Compound	Symmetry	Case	Method	Quadrupole coupling constant CQ(²⁷Al) [MHz]	Site spin magnetisation (Voronoi-cell integration) [electrons]
alpha-Al2O3	R-3c	N on O's site, charge +2, spin 1/2, about C1 symmetry, nucleus: Al with 5 O at 1.75 to 2.08 Å and 1 N at 2.06 Å, 2.06 Å from the atom with the most spin	PBEsol on HSE06 geometries	5.63	0.007